| Compound | Symmetry | System | Method | Change in total cell magnetization due to one vacancy [μ_B] |
|---|---|---|---|---|
| Sr2MgTeO6 | C2/m | neutral O vacancy | DFT-HSE06 | 0.00 |